First-principles data

F-terminated Si(100)-(2×1), one F per dimer atom, etch step (*Si)SiF3 + HF(g) → *SiH + SiF4(g) (HF breaking the last Si-Si back bond; once the site has reacted with 2 F2; Ge in place of one of the site's Si neighbours), 1.18 nm² supercell by HSE06-D3(BJ)//r2SCAN+rVV10 (remark: not checked against measurements) -> adsorption energy before reaction (negative if bound) -0.19 eV, reaction energy (from the separated reactants to the separated products) -1.27 eV, reaction energy (from the separated reactants to the adsorbed products, before desorption) -1.65 eV, desorption energy of the gaseous product 0.37 eV
α-cristobalite SiO2(101) with single silanols (one OH per surface Si) at 4.9 per nm², reaction O-H* + Si2H6 → O-SiH3* + SiH4 (first ligand exchange), 1.63 nm² supercell by ωB97M-V//r2SCAN+rVV10 with a CCSD(T) cluster correction (remark: not checked against measurements) -> adsorption energy before reaction (negative if bound) -0.39 eV, reaction energy (from the separated reactants to the separated products) -1.12 eV, reaction energy (from the separated reactants to the adsorbed products, before desorption) -1.39 eV, desorption energy of the gaseous product 0.26 eV
Si0.5Ge0.5(100), with OH on each dimer's Si and H on its Ge, on alternate sides of the row, reaction O-H* + SiMe3(NMe2) → O-SiMe3* + HNMe2 (first ligand exchange), 1.22 nm² cell by ωB97M-V//r2SCAN+rVV10 with a CCSD(T) cluster correction (remark: not checked against measurements; one random arrangement of the alloy) -> adsorption energy before reaction (negative if bound) -0.80 eV, reaction energy (from the separated reactants to the separated products) -1.06 eV, reaction energy (from the separated reactants to the adsorbed products, before desorption) -1.40 eV, desorption energy of the gaseous product 0.34 eV